First-principles data

Task: estimate the PBEsol on HSE06 geometries result for the Ga_Al-Mg_Al complex in theta-Al₂O₃ (charge 0, spin 1/2, on the Al site with 4 O at a mean 1.77 Å and the Al site with 6 O at a mean 1.93 Å, about C1 symmetry, nucleus: Ga with 4 O at 1.82 to 1.84 Å, part of the defect, 4.23 Å from the atom with the most spin) (remark: HSE06, which gave the structure, may spread the hole too far).
Answer: ⁶⁹Ga quadrupolar coupling constant C_Q 16.3 MHz and site spin magnetisation (Voronoi-cell integration) 0.000 electrons

Q: What does ωB97M-V//r²SCAN+rVV10 give for the reaction Hf* + 4 F* + HNMe2(g) → Hf vacancy + HfF3(NMe2)(g) + HF(g) at a top Hf atom (originally bonded to 6 F) on amorphous HfOF2 (1.39 nm² cell) (remark: r2SCAN+rVV10 missed its lab check on which materials etch; one site of one small amorphous model)?
A: The ΔE_rxn per atom removed (overall reaction) is 4.16 eV.

Q: What does r2SCAN meta-GGA give for Ti on Ga's site with added H near the interface of amorphous Al2O3 on β-Ga2O3(-201) (depth 2.3 Å in β-Ga₂O₃ (from interface 1)) (remark: one site in one model; shallow levels aren't counted; its depth differs with its charge)?
A: The lowest-formation-energy charge state, E_F at VBM of β-Ga₂O₃ is 2 e and the stable defect charge with Fermi energy at the conduction band bottom of β-Ga₂O₃ is 1 e.

Q: What does HSE06 ΔSCF give for a Si atom (bonded to 4 C at 1.87 to 1.92 Å; 2.9 Å from the defect's centre; 3.2 Å into the 4H-SiC from the interface at the Si face (0001) of 4H-SiC) at a regular C-C bond with added O (charge 0; 0.5 Å into the 4H-SiC from the interface at the Si face (0001) of 4H-SiC) in a stack of SiO2 on the polar faces of 4H-SiC (model 4) (remark: atoms' shifts narrowly missed their lab check; one small model of the interface; a bond of the stack has broken; the named bond stays whole, and another breaks; the frozen core made Si's shifts 12% too large in test molecules)?
A: The E_B(Si 2p) − ⟨E_B⟩(Si 2p inside defect-free 4H-SiC) is 0.01 eV.